Within HSE06+SOC, p-type carriers in Sr2SnS4 (Ama2) is found to have a max. power factor/τ (T = 300 K) of 12 ×10¹⁰ W/(m K² s), a max. power factor/τ (T = 600 K) of 19 ×10¹⁰ W/(m K² s) and a max. power factor/τ (T = 900 K) of 23 ×10¹⁰ W/(m K² s).

Within DFT (r2SCAN), barium gallate (BaGa2O4) (Cmc2_1) is found to have an electron–LO-phonon coupling constant αe of 2.32, an electron polaron binding energy Ep of 112 meV, a polaron mass for electrons of 0.59 m0 and an average ħω_LO of 47 meV.